Simulation summary

Task: estimate the DFT-r2SCAN result for Sc2Pd3Ag3 (space group Pmmm).
Answer: magnetic moment 0.00 μB/atom

Task: estimate the DFT-r2SCAN result for intermetallic FeCo4 (space group R-3m).
Answer: magnetic moment 2.11 μB/atom
When Fe0.2Co0.8 (alloy) is measured, the saturation moment per atom is 1.95 μB.

Q: What does DFT-r2SCAN give for platinum silicide (PtSi2) (space group Fm-3m)?
A: The magnetic moment is 0.00 μB/atom.

Task: estimate the DFT-r2SCAN result for yttrium germanide (Y5Ge3) (space group P6_3/mcm).
Answer: magnetic moment 0.00 μB/atom

Task: estimate the HSEsol result for Al31InSb16P16 (space group C2).
Answer: magnetic moment 0.00 μB/atom

Q: What does DFT-r2SCAN give for La18Mn8ZnSb36 (space group C2) (remark: the magnetic order is undecided)?
A: The magnetic moment is 0.58 μB/atom.

Task: estimate the DFT-r2SCAN result for Sr12YCu12Sc11Se36 (space group C2/m).
Answer: magnetic moment 0.00 μB/atom

Q: What does r2SCAN+rVV10 give for antiperovskite Mg3SbN?
A: The magnetic moment is 0.00 μB/atom.

Q: What does DFT-r2SCAN give for Mg6Ag3Cd (space group P21/m)?
A: The magnetic moment is 0.00 μB/atom.

Task: estimate the DFT-HSE06 result for SrMo5O8 (space group P21/c).
Answer: magnetic moment 0.00 μB/atom

Task: estimate the DFT-r2SCAN result for Ga2BeSiN4 (space group I-42m).
Answer: magnetic moment 0.00 μB/atom

Task: estimate the r2SCAN+rVV10 result for scandium hafnium nitride (Sc2HfN3) (space group P-3m1).
Answer: magnetic moment 0.00 μB/atom

Q: What does r2SCAN+rVV10 give for NbBi24Sb7Se48 (space group P1) (remark: the magnetic order is undecided)?
A: The magnetic moment is 0.03 μB/atom.

Q: What does r2SCAN+rVV10 give for potassium telluride (K2Te3) (space group Pnma)?
A: The magnetic moment is 0.00 μB/atom.

Task: estimate the r2SCAN+rVV10 result for CsPrC2O6 (space group C2/c) (remark: 4f moments left out).
Answer: magnetic moment 0.00 μB/atom

Q: What does r2SCAN+rVV10 give for Hf2SiPTe2 (space group P-4m2)?
A: The magnetic moment is 0.00 μB/atom.